Calculated properties

Al$_2$RhCu (P4/mmm, #123) | HISS | theoretical band gap 0.00 eV
magnesium selenide (P4$_2$/mnm, #136) | GW (G0W0@HSE06) | theoretical band gap 4.56 eV [measured: MgSe (zincblende, F-43m): band gap 4.0 eV]
thortveitite-type In2Ge2O7 (C2/m) | WC | theoretical band gap 1.97 eV [measured: band gap 4.43 eV]
TiZrC (Pmmn, #59) | HSE06 | theoretical band gap 0.00 eV
YInSc$_2$N$_4$ (P4mm, #99) | ωB97X | theoretical band gap 6.16 eV
HfTiS4 (P-3m1) | r²SCAN0 | theoretical band gap 2.00 eV
RbZnSb (P-6m2), on the lattice of KZnSb | TASK | theoretical band gap 1.38 eV
InNaLi$_2$Cl$_6$ (R3, #146), -0.8% (10$\bar{1}$0) biaxial strain | CAM-B3LYP | theoretical band gap 8.11 eV
Sc3PdNi2 (P4/mmm) | vdW-DF3-opt2 | theoretical band gap 0.00 eV
PdSrH$_4$ (Immm, #71), strained +3% in shear between [001] and [100] | GW (G0W0@PBEsol) | theoretical band gap 2.77 eV
LiRuPdIn (F-43m) | HSE06 | theoretical band gap 0.00 eV
GaTlSSe (R3m, #160) | vdW-DF2 (remark: doubtful: the gap is so narrow that the bands may be crossed or inverted) | theoretical band gap 0.13 eV
Zr3C2 (R-3m) | HISS+SOC | theoretical band gap 0.00 eV
ZnHgMg$_2$Te$_4$ (P3m1, #156) | DD-PBE0 | theoretical band gap 1.46 eV
thortveitite-type zinc diphosphate | LDA | theoretical band gap 3.88 eV
Sn$_2$ZnMnO$_6$ (R3, #146) | PBEsol | theoretical band gap 0.00 eV
cubic sodium antimonide, under biaxial strain of +2.25% in the (001) plane, other dimensions fixed | HSE06 | theoretical band gap 0.93 eV [measured: unstrained Na3Sb (α, P63/mmc): band gap 1.1 eV]
NaCl-type gallium(III) nitride, +4.5% (110) biaxial strain | HSE06 | theoretical band gap 1.05 eV [measured: unstrained GaN (phase not stated): band gap 3.4 eV (direct, approximate)]
LuGaSe2 (Pm) | HISS | theoretical band gap 0.80 eV
Zn$_2$CdMgO$_4$ (R3m, #160) | HSE06 | theoretical band gap 2.00 eV
NiO (Cmcm) | HSE06 | theoretical band gap 3.45 eV [measured: NiO (phase not stated): band gap 3.7 eV (from high-temperature measurements, conductivity and photoconductivity)]
Zn6InSn (P-6m2) | HSE12s | theoretical band gap 0.00 eV
BaSrAsBr (R3m) | PBEsol | theoretical band gap 1.18 eV
Mo$_2$VNb (Imm2, #44) | HSE12s | theoretical band gap 0.00 eV
chalcopyrite ZnSiP2 (I-42d) | HSE06 | theoretical band gap 1.99 eV [measured: band gap 2.08 eV (300 K, pseudodirect, reflectance spectra)]
GaB$_3$Sb$_4$ (Pmm2, #25) | HSE06 | theoretical band gap 0.45 eV
CdK$_2$Te$_2$ (Ibam, #72) | r²SCAN | theoretical band gap 2.39 eV
CuRuZrSc (F$\bar{4}$3m, #216) | PBEsol | theoretical band gap 0.00 eV
AlNaSi (P6$_3$/mmc, #194) | HSE06 | theoretical band gap 0.80 eV [measured: AlNaSi (P4/nmm): band gap 0 eV (a metal, no gap)]
Sn$_2$PbHgS$_3$Se (Pm, #6) | HSE06 | theoretical band gap 0.00 eV
SrCaCdTeO6 (Cm) | HSEsol+SOC | theoretical band gap 3.62 eV
sodium disulfide (P$\bar{1}$, #2), in the NaSe lattice | evGW@r²SCAN | theoretical band gap 4.72 eV